Calculated properties

crystal; space group; system; lab value; functional; result
Cu2CdSiSe4; I-4; -; -; PET-MAD-S 1.6 (machine-learned potential); "shear modulus (VRH average) 23.62 GPa; Hill-averaged Young's modulus 62.95 GPa; elastic constant C11 81.96 GPa; elastic constant C12 51.26 GPa; elastic constant C13 53.54 GPa; elastic constant C33 82.86 GPa"
wurtzite indium(III) phosphide; -; -; InP (F-43m): shear modulus = 33 GPa, Young's modulus = 89 GPa; SevenNet-l3i5 (machine-learned potential); "shear modulus (VRH average) 35.39 GPa; Hill-averaged Young's modulus 88.80 GPa; elastic constant C11 111.9 GPa; elastic constant C12 37.54 GPa; elastic constant C13 33.63 GPa; elastic constant C33 109.3 GPa"
CoNiCu; I4mm, no. 107; -; -; MACE-MPA-0 (machine-learned potential); "shear modulus (VRH average) 78.41 GPa; Hill-averaged Young's modulus 204.1 GPa; elastic constant C11 300.9 GPa; elastic constant C12 76.19 GPa; elastic constant C13 135.8 GPa; elastic constant C33 246.1 GPa"
ordered InOCl0.5Br0.5; Pmm2, no. 25; -; -; PBE+D3(BJ); "shear modulus (VRH average) 20.56 GPa; Hill-averaged Young's modulus 51.02 GPa"
Cu2CdSiO4; P-3m1; -; -; SevenNet-l3i5 (machine-learned potential); "shear modulus (VRH average) 18.08 GPa; Hill-averaged Young's modulus 51.83 GPa; elastic constant C11 137.7 GPa; elastic constant C12 94.64 GPa; elastic constant C13 121.3 GPa; elastic constant C33 337.6 GPa"
ordered Sn0.1Si0.9; I-4m2, no. 119; -; -; SevenNet-l3i5 (machine-learned potential); "shear modulus (VRH average) 40.45 GPa; Hill-averaged Young's modulus 103.6 GPa; elastic constant C11 139.1 GPa; elastic constant C12 42.45 GPa; elastic constant C13 56.04 GPa; elastic constant C33 119.6 GPa"
2H-Si0.5Ge0.5; -; -; -; DFT-PBEsol; "shear modulus (VRH average) 56.93 GPa; Hill-averaged Young's modulus 138.5 GPa; relative energy vs. the I-4m2 polymorph 11.56 meV per atom"
ordered MgS0.5Se0.5; P-4m2, no. 115; -; -; AM05; "shear modulus (VRH average) 17.28 GPa; Hill-averaged Young's modulus 46.58 GPa; elastic constant C11 80.37 GPa; elastic constant C12 28.61 GPa; elastic constant C13 44.67 GPa"
GeS (germanium monosulfide); Pnma, no. 62; fixed GeSe cell; -; rVV10; "shear modulus (VRH average) 10.19 GPa; Hill-averaged Young's modulus 24.05 GPa; ν (Hill average) 0.180"
Ba2ZrNbO6; P4/mmm, no. 123; -; -; MACE-MPA-0 (machine-learned potential); "shear modulus (VRH average) 76.98 GPa; Hill-averaged Young's modulus 197.5 GPa; ν (Hill average) 0.283; v_L (polycrystal) 6.404 km/s; aggregate shear-wave velocity V_S 3.525 km/s; Debye temperature from elastic wave velocities 475.7 K"
ordered HgS0.2Te0.8; R3m, no. 160; -; -; SevenNet-l3i5 (machine-learned potential); "shear modulus (VRH average) 11.75 GPa; Hill-averaged Young's modulus 31.66 GPa; elastic constant C11 54.83 GPa; elastic constant C12 26.68 GPa; elastic constant C13 21.93 GPa; elastic constant C33 60.37 GPa"
GaY2N3; P3m1, no. 156; -; -; PET-OMAD-S (machine-learned potential); "shear modulus (VRH average) 33.77 GPa; Hill-averaged Young's modulus 92.88 GPa; elastic constant C11 178.8 GPa; elastic constant C12 97.83 GPa; elastic constant C13 86.45 GPa; elastic constant C33 220.1 GPa"
Ag (elemental silver); -; -; shear modulus = 28 GPa (single crystal), Young's modulus = 81 GPa, C11 = 119 GPa (single crystal), C12 = 89.7 GPa (single crystal, 293 K, isothermal), C44 = 46.1 GPa (fcc, 298 K), Poisson's ratio = 0.38 (298 K); MACE-MPA-0 (machine-learned potential); "shear modulus (VRH average) 26.23 GPa; Hill-averaged Young's modulus 71.15 GPa; elastic constant C11 100.3 GPa; elastic constant C12 73.51 GPa; elastic constant C44 40.98 GPa; ν (Hill average) 0.356"
ZrGeO4 (zirconium germanate); I-4m2, no. 119; -; -; DFT-PBE; "shear modulus (VRH average) 54.24 GPa; Hill-averaged Young's modulus 146.7 GPa; elastic constant C11 280.9 GPa; elastic constant C12 91.97 GPa; elastic constant C13 126.1 GPa"
ordered Ta0.5Nb0.5MoNi6; Pmm2, no. 25; -; -; MACE-MPA-0 (machine-learned potential); "shear modulus (VRH average) 90.48 GPa; Hill-averaged Young's modulus 238.9 GPa"
Hf2WC3; I4/mmm, no. 139; -; -; MACE-MPA-0 (machine-learned potential); "shear modulus (VRH average) 209.2 GPa; Hill-averaged Young's modulus 518.1 GPa; elastic constant C11 611.0 GPa; elastic constant C12 214.6 GPa; elastic constant C13 156.2 GPa; elastic constant C33 692.6 GPa"